1. clean Ge(100)-p(2×2) with buckled dimers, surface Ge atom (bonded to 3 Ge, and to Ga of the adsorbate; 0.2 Å below the adsorbate-free surface's top heavy atom) beside intact adsorbed GaMe3, coverage 0.78 per nm²: r2SCAN on r2SCAN+rVV10 geometries (remark: at best metastable, as a reacted form is lower) Bader atomic charge q(Ge) in the electronic ground state 0.03 e, Bader charge of Ge with the core hole (hole charge included) -0.23 e